{"compound": "CuCo2Ge2", "space_group": "Pmma", "method": "PBE", "remark": "doubtful: the result may have an error that comes from the set-up or the analysis", "mean interatomic distance between cobalt and its 10 nearest neighbouring atoms [Å]": 2.489}
{"compound": "Co₂Ni₂Si₃Ge", "space_group": "P1, triclinic", "system": "(2+2) SL", "method": "PBE", "mean interatomic distance between cobalt and its 10 nearest neighbouring atoms [Å]": 2.499}